LiScC (F-43m) by PET-OMat-S (machine-learned potential) -> longitudinal speed of sound in a polycrystal 8.369 km/s, transverse speed of sound in a polycrystal 4.693 km/s, elastic Debye temperature 669.4 K
Nb4Ni4SiGe3 (I4mm) by DFT (PBEsol) -> longitudinal speed of sound in a polycrystal 6.210 km/s, transverse speed of sound in a polycrystal 3.253 km/s, elastic Debye temperature 451.0 K
LaAg5 (F-43m) by MACE-MPA-0 (machine-learned potential) -> longitudinal speed of sound in a polycrystal 3.406 km/s, transverse speed of sound in a polycrystal 1.670 km/s, elastic Debye temperature 202.0 K
Heusler YCu2In (Fm-3m) by PET-OMAD-S (machine-learned potential) -> longitudinal speed of sound in a polycrystal 4.211 km/s, transverse speed of sound in a polycrystal 2.162 km/s, elastic Debye temperature 277.9 K